We ran MS0 on TaNi (P4/mmm) and found that its V/N is 14 Å^3/atom.